Simulation summary

Formula & Symmetry & Theory & Result & measured \\
\hline
Ni$_3$Co$_4$Tm$_3$B$_2$ & C2/m, #12 & PBE & calculated density 10.14 g/cm3; N(E$_F$) 0.66 per eV per atom & - \\
ZnBeS2 & R3m & r2SCAN+rVV10 & calculated density 3.41 g/cm3; energy above the convex hull of competing phases 49 meV per atom; cohesive energy 3.98 eV atom⁻¹ & - \\
Cd$_2$HgO$_3$ & C2, #5 & r²SCAN & calculated density 9.27 g/cm3; energy above the convex hull of competing phases 22 meV per atom; cohesive energy 2.82 eV atom⁻¹ & - \\
ZrBaO$_3$ & P6$_3$/mmc, #194 & r²SCAN & calculated density 5.94 g/cm3; energy above the convex hull of competing phases 66 meV per atom; cohesive energy 6.78 eV atom⁻¹ & ZrBaO3 (cubic perovskite, Pm-3m): density = 6.23 g/cm³ (theoretical density) \\
AuLiO$_2$ & Pmmm, #47 & r²SCAN & calculated density 7.90 g/cm3; energy above the convex hull of competing phases 101 meV per atom; cohesive energy 3.59 eV atom⁻¹ & - \\
Fe2TiO5 & P-1 & r2SCAN+U & calculated density 4.73 g/cm3; energy above the convex hull of competing phases 25 meV per atom & Fe2TiO5 (pseudobrookite, Cmcm): density = 4.36 g/cm³ \\
CoNaS$_2$ & P-3m1, #164 & r²SCAN & calculated density 3.76 g/cm3; cohesive energy 3.77 eV atom⁻¹ & - \\
Na2CrSiSe4 & Pc & PBE & calculated density 3.34 g/cm3; energy above the convex hull of competing phases 156 meV per atom; cohesive energy 3.30 eV atom⁻¹ & - \\
IrAsP & P2$_1$/c, #14 & r²SCAN & calculated density 10.03 g/cm3; energy above the convex hull of competing phases -25 meV per atom; cohesive energy 5.17 eV atom⁻¹ & - \\
Ba$_2$AgP$_2$O$_8$ & C2/m, #12 & r²SCAN & calculated density 4.38 g/cm3; energy above the convex hull of competing phases -6 meV per atom; cohesive energy 5.39 eV atom⁻¹ & - \\
Be$_2$PCl & Pna2$_1$, #33 & r2SCAN+rVV10 & calculated density 2.19 g/cm3; cohesive energy 3.85 eV atom⁻¹ & - \\
Ir$_2$SrGe$_2$ & P4/nmm, #129 & r²SCAN & calculated density 10.91 g/cm3; energy above the convex hull of competing phases 59 meV per atom; cohesive energy 5.42 eV atom⁻¹; N(E$_F$) 0.40 per eV per atom & - \\